Simulation summary

a-InGaZnO₄ (cooling rate 3 K/ps), O atom (bonded to 1 In and 3 Zn; 2.88 Å from the defect) at interstitial H (charge -1; as a hydroxyl; nearest metals Zn at 2.2 Å, In at 2.6 Å, Ga at 2.6 Å, In at 2.7 Å and In at 2.8 Å) by DFT (r2SCAN) (remark: such values missed their lab check; a learned potential made the glass; metals trap two of the electrons, and in HSE06 such forms are almost never as stable as charge +1; includes a lasting rearrangement of the glass) → quadrupole coupling C_Q of ¹⁷O 1.61 MHz, field-gradient asymmetry η 0.82